Compound	Symmetry	Functional	Result
Sr4Cu2WMoO12	P4/m	r²SCAN+U	mean Bader basin volume (Sr) 15.8 Å³; mean Bader basin volume (Cu) 8.7 Å³; mean Bader basin volume (W) 8.3 Å³; mean Bader basin volume (Mo) 8.2 Å³; mean Bader basin volume (O) 12.6 Å³
La2ScIr4Si3	P-4m2	r2SCAN meta-GGA	colour CIELAB (L*) 71; colour CIELAB (a*) -1; colour CIELAB (b*) -4; colour CIELAB (C*) 4